Computed values

| Crystal | Space group | Functional | Remark | E_form [eV atom⁻¹] |
|---|---|---|---|---|
| tetragonal Sc3FeRh2 | P4/mmm, No. 123 | optB88-vdW | doubtful: it includes the strain energy of another functional's geometry | -0.8 |